Simulation summary

According to PBEsol, a (100)-oriented surface of nickel monosilicide (Pmmn) (5.9 Å thick film) has a mean distance to the nearest neighbour of 2.296 Å, a distance between the film's outermost nuclei of 4.379 Å and a shortest distance between two atoms of 2.253 Å.